## A-La<sub>2</sub>O<sub>3</sub>, Al substituting for La neighboring Zr substituting for La (AlLa–ZrLa), charge +1, C1 but nearly Cs symmetry, local vibrational mode: the 4th highest of 4 found about its light atoms, mainly a stretch of O-Al
r²SCAN results
share of the mode's kinetic energy (on an O 1.81 Å from the defect's Al, the higher in share of 2 such): 0.36
share of the mode's kinetic energy (on an O 1.81 Å from the defect's Al, the lower in share of 2 such): 0.18
share of the mode's kinetic energy (on the defect's Al): 0.15
share of the mode's kinetic energy (on an O 1.77 Å from the defect's Al): 0.07
share of the mode's kinetic energy (on an O 1.80 Å from the defect's Al): 0.02

## m-HfO<sub>2</sub>, La substituting for Hf neighboring Si substituting for Hf (LaHf–SiHf), charge -1, C1 symmetry, local vibrational mode: the 2nd highest of 3
r²SCAN results
remark: the structure may be metastable in r2SCAN
share of the mode's kinetic energy (on an O 1.66 Å from the defect's Si): 0.44
share of the mode's kinetic energy (on the defect's Si): 0.25
share of the mode's kinetic energy (on an O 1.67 Å from the defect's Si): 0.18

## wurtzite GaN in P63mc, P on N's site next to interstitial F, charge +1, Cs symmetry, local vibrational mode: the highest of 4, shared by the defect's F and P
r²SCAN results
remark: may lie within the host's longitudinal optical band
share of the mode's kinetic energy (on the defect's F): 0.49
share of the mode's kinetic energy (on the defect's P): 0.16
share of the mode's kinetic energy (on a nearby N, the higher in share of 2 such): 0.12
share of the mode's kinetic energy (on a nearby N, the lower in share of 2 such): 0.11
angle of the motion from the c axis (for the defect's F): 20 degrees

## 4H-SiC in P6<sub>3</sub>mc, No. 186, Si on the C site neighboring Si on the C site (SiC–SiC), 4H polytype, charge 0, Cs symmetry, local vibrational mode: the highest of 5, in a phonon gap
r²SCAN results
share of the mode's kinetic energy (on a nearby Si, the 4th highest in share of 4 such): 0.03
angle of the motion from the c axis (for the defect's Si): 60 degrees

## ZnO, Al substituting for Zn neighboring Li substituting for Zn (AlZn–LiZn), charge 0, Cs symmetry, local vibrational mode: the 9th highest of 10, in a phonon gap
r²SCAN results
share of the mode's kinetic energy (on the defect's Al): 0.31
share of the mode's kinetic energy (on an O 1.80 Å from the defect's Al, the higher in share of 2 such): 0.14
share of the mode's kinetic energy (on an O 1.79 Å from the defect's Al): 0.13
share of the mode's kinetic energy (on a nearby Zn): 0.07
share of the mode's kinetic energy (on an O 1.80 Å from the defect's Al, the lower in share of 2 such): 0.06
share of the mode's kinetic energy (on an O 1.76 Å from the defect's Al): 0.03

## GaAs, O substituting for As neighboring Si substituting for As (OAs–SiAs), charge 0, Cs symmetry, local vibrational mode: the highest of 6
r²SCAN results
share of the mode's kinetic energy (on the defect's Si): 0.78
share of the mode's kinetic energy (on a Ga 2.34 Å from the defect's Si): 0.13
share of the mode's kinetic energy (on a Ga 2.37 Å from the defect's Si, the higher in share of 2 such): 0.03
share of the mode's kinetic energy (on a Ga 2.37 Å from the defect's Si, the lower in share of 2 such): 0.03
angle of the motion from a ⟨100⟩ direction (for the defect's Si): 14 degrees

## cubic Sc2O3 in Ia-3, interstitial H next to interstitial H, charge 0, C1 symmetry, local vibrational mode: the highest of 4, mainly a stretch of H-H
r²SCAN results
remark: the structure may be metastable in r2SCAN
share of the mode's kinetic energy (on one of the defect's two H): 0.52
share of the mode's kinetic energy (on the other of the defect's two H): 0.48
angle of the motion from a ⟨110⟩ direction (for one of the defect's two H): 11 degrees

## bixbyite In<sub>2</sub>O<sub>3</sub> in Ia-3, No. 206, Si substituting for In neighboring an In monovacancy (SiIn–VIn), charge -2, C1 symmetry, local vibrational mode: the 4th highest of 4
r²SCAN results
share of the mode's kinetic energy (on an O 1.68 Å from the defect's Si, the highest in share of 3 such): 0.31
share of the mode's kinetic energy (on an O 1.68 Å from the defect's Si, the 2nd highest in share of 3 such): 0.30
share of the mode's kinetic energy (on the defect's Si): 0.23
share of the mode's kinetic energy (on an O 1.68 Å from the defect's Si, the 3rd highest in share of 3 such): 0.06
angle of the motion from a ⟨110⟩ direction (for the defect's Si): 20 degrees

## AlAs, C substituting for As neighboring a H interstitial defect (C<sub>As</sub>–H<sub>i</sub>), charge 0, C3v symmetry, local vibrational mode: the 6th highest of 9, mostly of atoms other than the defect's H and C, 2-fold degenerate, in a phonon gap
r²SCAN results
share of the mode's kinetic energy (on an Al 2.02 Å from the defect's C, the highest in share of 3 such): 0.24
share of the mode's kinetic energy (on an Al 2.02 Å from the defect's C, the 2nd highest in share of 3 such): 0.22
share of the mode's kinetic energy (on an Al 2.02 Å from the defect's C, the 3rd highest in share of 3 such): 0.19
share of the mode's kinetic energy (on a nearby As, the highest in share of 3 such): 0.05
share of the mode's kinetic energy (on a nearby As, the 2nd highest in share of 3 such): 0.04
share of the mode's kinetic energy (on a nearby As, the 3rd highest in share of 3 such): 0.04

## AlN, B substituting for Al neighboring Y substituting for Al (BAl–YAl), charge +1, Cs symmetry, local vibrational mode: the highest of 2, mainly a stretch of N-B
r²SCAN results
share of the mode's kinetic energy (on the defect's B): 0.61
share of the mode's kinetic energy (on an N 1.46 Å from the defect's B): 0.33
angle of the motion from the c axis (for the defect's B): 10 degrees

## ZnTe in F-43m, Al on Zn's site next to Al on Zn's site, charge 0, Cs symmetry, local vibrational mode: the highest of 5, shared by the defect's Al and Al
r²SCAN results
share of the mode's kinetic energy (on the other of the defect's two Al): 0.58
share of the mode's kinetic energy (on one of the defect's two Al): 0.39
angle of the motion from a ⟨111⟩ direction (for the other of the defect's two Al): 15 degrees